Q: What does DFT-PBE give for neutral V_P in ordered NbAs0.5P0.5 [No. 44] (36-atom supercell, referenced to the pure elements)?
A: The defect formation energy is 4.3 eV.